First-principles data

According to MS-PBEl, the (100) face of Nb5Pd2 (space group I4/mmm) (8.2 Å film) has a work function of 3.70 eV. At the MACE-MPA-0 (machine-learned potential) level, Ca2Pt2Ge (space group Fdd2) shows a lowest optical phonon at the zone centre (negative if imaginary) of 54.45 cm⁻¹. At the PBEsol level, ordered Mg0.5Hg0.5Se (space group Cm) shows an energy of formation of -0.71 eV/atom. According to r²SCAN, Zn3CdSn4As6Sb2 (space group P1) has an energy of formation of -0.19 eV/atom.